1. Bi4Au4Sr3 [Immm, no. 71]: r²SCAN+rVV10 mean atoms-in-molecules (AIM) basin volume for Sr 21.1 Å3, mean atoms-in-molecules (AIM) basin volume for Au 31.2 Å3, mean atoms-in-molecules (AIM) basin volume for Bi 32.8 Å3